Ca<sub>2</sub>NiFeO<sub>4</sub> (I4/mmm) was studied in r²SCAN, where its E<sub>f</sub> equals -2.2 eV per atom.

Within r²SCAN, Lu2ScTe3 (R-3) is found to have an E<sub>f</sub> of -1.3 eV per atom.

sodium peroxide (Cmce) was studied in GGA-PBE, where its E<sub>f</sub> equals -1.0 eV per atom. In experiments on Na2O2 (P-62m), the formation enthalpy is -510.9 kJ/mol (298 K).

strontium carbide-II (C2/c) was studied in r²SCAN, where its E<sub>f</sub> equals -0.1 eV per atom. In experiments on SrC2 (I4/mmm), the formation enthalpy is -18 kcal/mol (298 K).

Within r²SCAN, Cs<sub>2</sub>Pb<sub>3</sub>S<sub>4</sub> (R3) is found to have an E<sub>f</sub> of -0.8 eV per atom.

CuPt2O4 (P42/mmc) was studied in r²SCAN, where its E<sub>f</sub> equals -0.6 eV per atom.

cesium silver bismuth iodide (Fm-3m) was studied in r2SCAN+rVV10, where its E<sub>f</sub> equals -1.0 eV per atom.

Within r2SCAN+U, Ni<sub>10</sub>Si<sub>3</sub>O<sub>16</sub> (R-3m) is found to have an E<sub>f</sub> of -1.8 eV per atom.

Within r2SCAN+D4, chlorotrifluorosilane (R3m) is found to have an E<sub>f</sub> of -2.9 eV per atom.

PbVOF<sub>5</sub> (I4) was studied in GGA-PBE, where its E<sub>f</sub> equals -2.6 eV per atom.

CaPt4Pb2 (I4/mcm) was studied in r²SCAN, where its E<sub>f</sub> equals -0.4 eV per atom.

Within HSE, Y<sub>3</sub>AgGeS<sub>7</sub> (P6<sub>3</sub>) is found to have an E<sub>f</sub> of -1.6 eV per atom.

Within r2SCAN+rVV10, K2Na(OH)3·6H2O (Cmm2) is found to have an E<sub>f</sub> of -1.2 eV per atom.

Within r²SCAN, LaTiOsO<sub>6</sub> (P4<sub>2</sub>/m) is found to have an E<sub>f</sub> of -2.6 eV per atom.

Ca<sub>2</sub>NiIrO<sub>6</sub> (P2<sub>1</sub>/c) was studied in r²SCAN, where its E<sub>f</sub> equals -1.9 eV per atom.

KAuBr4 (P21/c) was studied in r2SCAN+rVV10, where its E<sub>f</sub> equals -0.8 eV per atom.

Within r2SCAN+U, RbZnGaF<sub>6</sub> (Imma) (without spin polarization) is found to have an E<sub>f</sub> of -2.9 eV per atom.

Within r²SCAN, magnesium nitride (P6<sub>3</sub>/mmc) is found to have an E<sub>f</sub> of -0.9 eV per atom. As measured, Mg3N2 (Ia-3) has a formation enthalpy of -115.2 kcal/mol (298 K).

V6O13 (C2/m) was studied in GGA-PBE, where its E<sub>f</sub> equals -2.4 eV per atom. Experimentally, V6O13 (C2/m) has a formation enthalpy of -1062 kcal/mol (298 K).

LiH (F-43m) was studied in GGA-PBE, where its E<sub>f</sub> equals -0.4 eV per atom. As measured, LiH (rock-salt, Fm-3m) has a formation enthalpy of -21.61 kcal/mol (298 K).

Fe<sub>4</sub>Ni<sub>3</sub>H<sub>3</sub> (R3) was studied in r²SCAN, where its E<sub>f</sub> equals 0.0 eV per atom.

CsAu2F7 (C2/c) was studied in r²SCAN, where its E<sub>f</sub> equals -1.6 eV per atom.

Within GGA-PBE, platinum dioxide (P-3m1) (without spin polarization) is found to have an E<sub>f</sub> of -0.5 eV per atom. Measurements on PtO2 (phase not stated) find a formation enthalpy of -134 kJ/mol, or -0.464 eV/atom (298 K).

RbBiAl<sub>2</sub>O<sub>6</sub> (C2/m) was studied in r2SCAN+rVV10, where its E<sub>f</sub> equals -2.2 eV per atom.

Within GGA-PBE, CsSiF5 (Cmc21) is found to have an E<sub>f</sub> of -3.1 eV per atom.

NiAs-type VTe (P63/mmc) was studied in r²SCAN, where its E<sub>f</sub> equals -0.6 eV per atom.

Al<sub>7</sub>Se<sub>10</sub> (R32) was studied in HSEsol, where its E<sub>f</sub> equals -1.0 eV per atom.

Within r²SCAN, TaNiIr<sub>2</sub> (P4/mmm) is found to have an E<sub>f</sub> of -0.6 eV per atom.

Within GGA-PBE, Ba4Hf3O10 (I4/mmm) is found to have an E<sub>f</sub> of -3.2 eV per atom.

Within r2SCAN+rVV10, CsCaCl3 (P63/mmc) is found to have an E<sub>f</sub> of -2.6 eV per atom.

SrBiVO<sub>5</sub> (P-1) was studied in r²SCAN, where its E<sub>f</sub> equals -2.5 eV per atom.

Within r²SCAN, CaCrN (P4<sub>2</sub>/mmc) is found to have an E<sub>f</sub> of -0.7 eV per atom.